DFT results

Sc2OsAu (Fm-3m) by r²SCAN => majority-minus-minority spin polarisation of the current 0.00 %, lowest plasma frequency ωp along any direction 5.90 eV, plasma frequency maximized over polarization directions 5.90 eV, resistivity–MFP product 9.7 10⁻¹⁶ Ω m², ρ0λ along the optimal transport axis 9.7 10⁻¹⁶ Ω m², resistivity times electron mean free path along the axis where the product is largest 9.7 10⁻¹⁶ Ω m²
CaGa (Cmcm) by optB88-vdW => E_f -0.5 eV/atom
Sr2Au3As (Imm2, #44) by r²SCAN, harmonic => lowest optical phonon frequency ω_opt(Γ) in r2SCAN (< 0 if imaginary) 32 cm^-1, r2SCAN wavenumber of the highest optical mode at Γ excluding the non-analytical term 177 cm^-1, DFT (r2SCAN) frequency of the lowest-lying period-doubling lattice mode (imaginary taken as negative) 34 cm^-1, r2SCAN imaginary soft-mode frequency (most negative value, 0 if none) 0 cm^-1, highest lattice vibrational frequency from the r2SCAN meta-GGA 188 cm^-1, ⟨ωph⟩ (r2SCAN) 93 cm^-1
Sn2As2Te5 (Cm, #8), (010) surface by r²SCAN+rVV10 => surface energy γ 0.5 J/m²
V8Sn (I4/mmm) by r²SCAN with the coupling to phonons => electronic heat capacity coefficient γel (r2SCAN functional) 47.06 mJ/(mol K²)
Ti4O (Pmmm, #47) by r²SCAN => clean-limit coherence length (r2SCAN) 840 nm, clean-limit London penetration depth (r2SCAN) 77 nm, r2SCAN-calculated λ × mean-squared phonon energy 335 meV², r2SCAN logarithmically averaged phonon energy ħω_log 26.5 meV
Bi3InS6 (R3m, #160) by AMSET without the carriers' screening of phonons (r²SCAN's bands fitted to HSE06's, with spin-orbit coupling) => Fröhlich scattering fraction for holes in the impurity-free crystal at 600 K 92 %, AMSET p-type PF_best/PF_worst at 600 K and the optimal doping for the best axis 4.1, p-type PF_max (AMSET, best axis, 600 K) 2.9 μW/(cm K²), electrical conductivity σ computed with AMSET for 10¹⁹ cm⁻³ hole doping at 600 K 11 S/cm, hole drift mobility μ computed using AMSET at a carrier density of 10¹⁹ cm⁻³ and 600 K 7 cm²/Vs
Ba4BiS2 (Cmcm), (023) surface by r²SCAN => surface energy γ 0.4 J/m²
YPtGa (Pnma, #62), wavelength: 633, thickness: 10 by r²SCAN, from the optical spectrum => ħω_p (Drude) 4.09 eV
Zn2SiO5 (Imm2) by Boltzmann equation in r²SCAN => proportion of the phonon thermal conductivity due to interband tunnelling at room temperature in r2SCAN 3.79 %, lattice thermal conductivity anisotropy ratio κ_max/κ_min at room temperature (BTE, r2SCAN) 1.29, minimum over directions of the lattice thermal conductivity κl at room temperature from r2SCAN Boltzmann transport 5.82 W m-1 K-1, mode-averaged phonon linewidth normalized by frequency at room temperature with the r2SCAN meta-GGA 2.3 %, κl,avg (300 K, phonon BTE, r2SCAN) 6.83 W m-1 K-1
wurtzite-derived Mg2PN3 by HSE06, without spin-orbit coupling => calculated photodiode band gap 5.09 eV
LiSc2O3 (Cmmm) by isotropic Eliashberg theory in r²SCAN => isotropic Eliashberg Tc 1.9 K
Cu4TiS4 (I-42m, #121) by r²SCAN => cell volume per atom 17 Å³/atom
Ag2SnTeSe2 (Cmc21, #36) by r²SCAN+rVV10 => calculated VBM–CBM gap 0.2 eV
Ba3AlAs3 (Cmce) by r²SCAN => max. principal κL (300 K, BTE, r2SCAN) 1.10 W m-1 K-1
ZnCN2 (I-42d, #122) by Boltzmann equation in r²SCAN => off-diagonal share of the lattice thermal conductivity at room temperature from r2SCAN Boltzmann transport 8.09 %, lattice thermal conductivity anisotropy ratio κ_max/κ_min at room temperature (BTE, r2SCAN) 1.21, minimum over directions of the lattice thermal conductivity κl at room temperature from r2SCAN Boltzmann transport 5.36 W m-1 K-1, average relative linewidth ⟨Γ/ω⟩ at room temperature from the r2SCAN phonon Boltzmann equation 2.35 %, κl,avg (300 K, phonon BTE, r2SCAN) 5.73 W m-1 K-1, r²SCAN κl,avg at room temperature and grain size d = 20 nm 2.55 W m-1 K-1
AgAlS2 (P3m1, #156), (11-20) surface by r²SCAN+rVV10 => surface energy γ 0.6 J/m²
Ag2CrF8 (P-1) by r²SCAN => magnetic moment 0.2 Bohr magnetons per atom
Sc2InO (Cmcm, #63), (001) surface by r²SCAN => work function 3.2 eV
Cu2InBSe4 (I-42m) by r²SCAN => E_f -0.3 eV/atom
Pd4Cu3 (C2/m, #12), (110) surface by r²SCAN => surface energy γ 1.6 J/m²
Ge2Te3 (C2, #5), (001) surface by r²SCAN => E_vac − E_VBM 5.3 eV
MnTi2O2(PO4)2 (P21/c, #14), temperature: 300, grain: 20, mass of: Mn, mass: 24.3 by Boltzmann equation in r²SCAN+U, with Mn's mass set to 24.3 (remark: without scattering by spins) => b-axis lattice thermal conductivity κl at room temperature from Boltzmann transport theory in r2SCAN+U, with one element assigned a different mass 4.09 W m-1 K-1, phonon thermal conductivity in the c direction at room temperature from the BTE with r2SCAN+U force constants and an artificial mass for one element 4.37 W m-1 K-1, average lattice thermal conductivity for a grain size of 20 nm at room temperature (BTE, r2SCAN+U, atomic mass of one element changed) 2.52 W m-1 K-1
La2SnO2 (I4/mmm, #139) by r²SCAN+rVV10 => variation of reflectance R with polarisation at 633 nm 22 points